Simulation summary

Within DFT (r2SCAN), silver dicyanamide [Pnma] (biaxially strained by -1.5% in the (001) plane) is found to have a harmonic mean of the directional hole effective masses of 1.261 m_0, an elastic strain energy of 0.827 meV per atom and an avg. in-plane stress (+ = tension) of -0.402 GPa. ordered NiSe<sub>1.5</sub>S<sub>0.5</sub> [C2/m] (C2/m ordering, 29% unlike pairs) was studied in DFT (LDA), where its DOS within ~0.4 eV of E<sub>F</sub> equals 0.493 states/eV per atom. Within HSE06+D3, mercurous azide [P2<sub>1</sub>/c] (at 1 gigapascals) is found to have a calculated VBM–CBM gap of 3.32 eV. Within MACE-MPA-0 (machine-learned potential), hexagonal KRb2As [P63/mmc] (ε_biax = -0.5% in the (0001) plane) is found to have a volume per atom of 41.1 Å3/atom. Within HSEsol, indium selenide bromide [P3m1] is found to have a calculated VBM–CBM gap of 2.49 eV. Pd<sub>2</sub>S<sub>3</sub> [R-3m] was studied in hybrid DFT (HSE06) (remark: doubtful: it includes the strain energy of another functional's geometry), where its ΔE<sub>f</sub> equals -0.11 eV atom⁻¹. Ba2LaTaO6 [R-3] (-0.75% uniaxial strain along [1-100]) was studied in BEEF-vdW (remark: doubtful), where its electron effective mass m* equals 0.87 m_0. Within SOGGA, Pd<sub>2</sub>BaSb<sub>2</sub> [C2/m] (at 3 gigapascals) is found to have a volume per atom of 22.8 Å3/atom.